Computed values

formula; case; method; remark; Kohn-Sham eigenvalue of the occupied H state minus E_CBM (q = -1) [eV]
interstitial H in amorphous In-Sn-Zn oxide (In:Sn:Zn = 3:1:2); mean over sites; HISS; "a learned potential made the glass; leaves out levels buried in the valence band, so may be too shallow"; -2.50
interstitial H in amorphous In-Ga-Sn oxide (In:Ga:Sn = 4:1:1); mean over sites; DFT-HSE06; "a learned potential made the glass; probably too shallow; leaves out levels buried in the valence band, so may be too shallow"; -1.61